Computed values

1. CeSc₂In₃ (space group P4/mmm), using the CeY₂In₃ cell parameters: GGA-PBEsol average nearest-neighbor distance 3.223 Å, average Sc-site bond length (12 nearest neighbors) 3.264 Å
2. Sr3Sc2O6 (space group I4/mmm), +6.75% shear strain between [100] and [001]: r²SCAN average nearest-neighbor distance 2.134 Å, shortest bond length from Sc to its first coordination sphere 1.958 Å, longest Sc–neighbour distance in the first coordination sphere 2.084 Å
3. CrNb₉ (space group P4/mmm), using the TiNb₉ cell parameters: r²SCAN average nearest-neighbor distance 2.835 Å, average Cr-site bond length (8 nearest neighbors) 2.766 Å
4. 1T-palladium diselenide (space group P3̄m1), uniaxially strained by +2% along [11̄00], zero transverse strain: r²SCAN average nearest-neighbor distance 2.534 Å, shortest bond length from Se to its first coordination sphere 2.534 Å, longest Se–neighbour distance in the first coordination sphere 2.546 Å
5. BaCdBiF (space group P4/nmm), on the lattice of BaMgBiF: HSE average nearest-neighbor distance 2.848 Å, average Cd-site bond length (8 nearest neighbors) 3.143 Å
6. orthorhombic SrCuO₂, uniaxially strained by +2% along [010], zero transverse strain: r²SCAN average nearest-neighbor distance 2.114 Å, shortest bond length from O to its first coordination sphere 1.944 Å, longest O–neighbour distance in the first coordination sphere 1.968 Å
7. Ti₂Ag₂ZnF₁₄ (space group C2/m), using the Zr₂Ag₂ZnF₁₄ cell parameters: HSE average nearest-neighbor distance 1.960 Å, average Ti-site bond length (7 nearest neighbors) 1.963 Å
8. CoCuAl2 (space group P4/mmm), on the lattice of RuCuAl2: GGA-PBEsol average nearest-neighbor distance 2.553 Å, average Co-site bond length (14 nearest neighbors) 2.719 Å